SCAN+rVV10 gives orthorhombic AgInSn [#38] a density of states within about 0.2 eV of the Fermi energy of 0.378 states/eV per atom and an average vF of 10.27 10⁵ m/s. HSE predicts that hexagonal TaZrCGe [#187] has a density of states within about 0.2 eV of the Fermi energy of 0.441 states/eV per atom. LAK predicts that tetragonal RuRh4Al5 [#83] has a density of states within about 0.2 eV of the Fermi energy of 0.142 states/eV per atom. OFR2 predicts that tetragonal HfTiMo2 [#123] has a density of states within about 0.2 eV of the Fermi energy of 1.655 states/eV per atom and an average vF of 3.756 10⁵ m/s. r²SCAN gives tetragonal Nb7Pt [#139] (keeping the V7Pt lattice) a density of states within about 0.2 eV of the Fermi energy of 0.617 states/eV per atom. SG4 gives monoclinic La2CdCu [#6] (keeping the La2AuCu lattice) a density of states within about 0.2 eV of the Fermi energy of 1.045 states/eV per atom and an average vF of 2.485 10⁵ m/s. HSE predicts that tetragonal TiMoN2 [#141] has a density of states within about 0.2 eV of the Fermi energy of 0.469 states/eV per atom. r²SCAN gives trigonal LiMn3S4F2 [#164] ([11-20] axis strained by +2%, remaining dimensions unchanged) a density of states within about 0.2 eV of the Fermi energy of 0.259 states/eV per atom, a near-EF spin polarization of 97.81 % and a maximum site-projected spin moment of 4.159 μB.